DFT results

r2SCAN meta-GGA predicts that RbU3O9 (space group No. 191) (remark: the magnetic order is undecided) has a largest site-resolved magnetic moment of 0.30 Bohr magnetons, a magnetic polarization J of 0.05 T, a magnitude of the spin polarization at the Fermi level of 100 % and a FM stabilisation energy against the most favourable competing order of 0.0 meV per magnetic atom.

r²SCAN+rVV10 gives CuIrF6 (space group R-3) a largest site-resolved magnetic moment of 0.76 Bohr magnetons, a magnetic polarization J of 0.25 T and a FM stabilisation energy against the most favourable competing order of 10 meV per magnetic atom.

revTPSS gives ThCo2Ni3 (space group Cmmm) a largest site-resolved magnetic moment of 1.31 Bohr magnetons, a magnetic polarization J of 0.44 T, a magnitude of the spin polarization at the Fermi level of 40 % and a FM stabilisation energy against the most favourable competing order of 11 meV per magnetic atom.

r²SCAN+rVV10 gives Sr2CuN2 (space group No. 139) (remark: the magnetic order is undecided) a largest site-resolved magnetic moment of 0.27 Bohr magnetons, a magnetic polarization J of 0.00 T, a magnitude of the spin polarization at the Fermi level of 0.00 % and a FM stabilisation energy against the most favourable competing order of -3 meV per magnetic atom.

r2SCAN meta-GGA predicts that Y24AgAl7O48 (space group No. 8) (remark: the magnetic order is undecided) has a largest site-resolved magnetic moment of 0.47 Bohr magnetons, a magnetic polarization J of 0.02 T and a FM stabilisation energy against the most favourable competing order of 0.0 meV per magnetic atom.

PBE0 predicts that K8Li8Pb7AlF48 (space group No. 5) (remark: the magnetic order is undecided) has a largest site-resolved magnetic moment of 0.48 Bohr magnetons and a magnetic polarization J of 0.01 T.

r²SCAN+rVV10 predicts that CaMnC (space group No. 134) has a largest site-resolved magnetic moment of 2.94 Bohr magnetons, a magnetic polarization J of 0.00 T, a magnitude of the spin polarization at the Fermi level of 0.00 % and a FM stabilisation energy against the most favourable competing order of -132 meV per magnetic atom.

r²SCAN0 predicts that Mg15CrSi8O32 (space group No. 12) (remark: the magnetic order is undecided) has a largest site-resolved magnetic moment of 3.17 Bohr magnetons and a magnetic polarization J of 0.09 T.

r²SCAN+D4 gives VS2Cl2 (space group No. 2) a largest site-resolved magnetic moment of 1.11 Bohr magnetons, a magnetic polarization J of 0.00 T and a FM stabilisation energy against the most favourable competing order of -38 meV per magnetic atom.

r²SCAN+rVV10 predicts that MnNi3Ge2 (space group No. 194) has a largest site-resolved magnetic moment of 3.81 Bohr magnetons, a magnetic polarization J of 0.00 T, a magnitude of the spin polarization at the Fermi level of 0.00 % and a FM stabilisation energy against the most favourable competing order of -19 meV per magnetic atom.

r²SCAN+rVV10 predicts that Cu16Mg7CrSn8Te32 (space group No. 23) (remark: the magnetic order is undecided) has a largest site-resolved magnetic moment of 3.71 Bohr magnetons, a magnetic polarization J of 0.02 T and a FM stabilisation energy against the most favourable competing order of 3 meV per magnetic atom.

r²SCAN+rVV10 predicts that EuZn2Sn2 (space group No. 129) (remark: the magnetic order is undecided) has a largest site-resolved magnetic moment of 6.91 Bohr magnetons, a magnetic polarization J of 0.00 T, a magnitude of the spin polarization at the Fermi level of 0.00 % and a FM stabilisation energy against the most favourable competing order of -2 meV per magnetic atom.